Task: estimate the isotropic Eliashberg theory in r2SCAN result for Sc2Ni2Cu in Immm.
Answer: T<sub>c</sub> from the isotropic Eliashberg equations using r2SCAN with any SOC correction applied 0.0 K

Task: estimate the isotropic Eliashberg theory in r2SCAN result for Ni<sub>2</sub>In<sub>3</sub> in P-3m1.
Answer: T<sub>c</sub> from the isotropic Eliashberg equations using r2SCAN with any SOC correction applied 0.0 K

Task: estimate the isotropic Eliashberg theory in r2SCAN result for Sc3As2Se in Immm.
Answer: T<sub>c</sub> from the isotropic Eliashberg equations using r2SCAN with any SOC correction applied 0.0 K

Q: What does isotropic Eliashberg theory in r2SCAN give for Ca5Cu2 in C2/c?
A: The T<sub>c</sub> from the isotropic Eliashberg equations using r2SCAN with any SOC correction applied is 0.0 K.

Task: estimate the Eliashberg theory (on r2SCAN's linear response, with PBEsol's spin-orbit correction) result for La2Au3Al4Ge in P4mm (spin-orbit: if heavy).
Answer: T<sub>c</sub> from the isotropic Eliashberg equations using r2SCAN with any SOC correction applied 0.7 K, anisotropic Eliashberg Tc with the r2SCAN functional (incl. SOC correction, if any) 0.9 K, total EPC strength 0.477, Allen–Dynes logarithmic average frequency 13.3 meV, r2SCAN electronic specific heat coefficient γ, including any spin-orbit correction 14.08 mJ/(mol K²) and London magnetic penetration depth of the defect-free crystal (r2SCAN plus any SOC correction) 64 nm

Task: estimate the isotropic Eliashberg theory in r2SCAN result for Sc<sub>4</sub>BS<sub>3</sub> in R-3m (spin-orbit: if heavy).
Answer: T<sub>c</sub> from the isotropic Eliashberg equations using r2SCAN with any SOC correction applied 12.9 K

Task: estimate the isotropic Eliashberg theory in r2SCAN result for LaAg<sub>10</sub>Al<sub>2</sub> in Fmmm.
Answer: T<sub>c</sub> from the isotropic Eliashberg equations using r2SCAN with any SOC correction applied 0.0 K

Q: What does isotropic Eliashberg theory in r2SCAN give for Ti<sub>10</sub>Ge<sub>3</sub>As<sub>3</sub> in P-62m?
A: The T<sub>c</sub> from the isotropic Eliashberg equations using r2SCAN with any SOC correction applied is 0.2 K.

Task: estimate the isotropic Eliashberg theory in r2SCAN result for Ti3ZnC2 in P63/mmc.
Answer: T<sub>c</sub> from the isotropic Eliashberg equations using r2SCAN with any SOC correction applied 0.0 K

Q: What does isotropic Eliashberg theory in r2SCAN give for hexagonal Pd<sub>2</sub>Ge?
A: The T<sub>c</sub> from the isotropic Eliashberg equations using r2SCAN with any SOC correction applied is 0.0 K.

Task: estimate the Eliashberg theory (on r2SCAN's linear response, with PBEsol's spin-orbit correction) result for YTa2Ru3 in P-3m1 (spin-orbit: if heavy).
Answer: T<sub>c</sub> from the isotropic Eliashberg equations using r2SCAN with any SOC correction applied 3.8 K, anisotropic Eliashberg Tc with the r2SCAN functional (incl. SOC correction, if any) 4.9 K, total EPC strength 0.71, Allen–Dynes logarithmic average frequency 12.4 meV, r2SCAN electronic specific heat coefficient γ, including any spin-orbit correction 12.50 mJ/(mol K²) and London magnetic penetration depth of the defect-free crystal (r2SCAN plus any SOC correction) 70 nm

Q: What does isotropic Eliashberg theory in r2SCAN give for Sc<sub>3</sub>ZrN<sub>3</sub> in C2/m (spin-orbit: if heavy)?
A: The T<sub>c</sub> from the isotropic Eliashberg equations using r2SCAN with any SOC correction applied is 0.8 K.

Q: What does isotropic Eliashberg theory in r2SCAN give for hexagonal NbSi<sub>2</sub>?
A: The T<sub>c</sub> from the isotropic Eliashberg equations using r2SCAN with any SOC correction applied is 0.2 K.

Task: estimate the isotropic Eliashberg theory in r2SCAN result for Sc<sub>3</sub>S<sub>4</sub> in Cmmm.
Answer: T<sub>c</sub> from the isotropic Eliashberg equations using r2SCAN with any SOC correction applied 0.0 K

Task: estimate the isotropic Eliashberg theory in r2SCAN result for Y6Al2N in Fm-3m.
Answer: T<sub>c</sub> from the isotropic Eliashberg equations using r2SCAN with any SOC correction applied 4.5 K

Q: What does isotropic Eliashberg theory in r2SCAN give for BaNi8P4 in I4/m?
A: The T<sub>c</sub> from the isotropic Eliashberg equations using r2SCAN with any SOC correction applied is 0.2 K.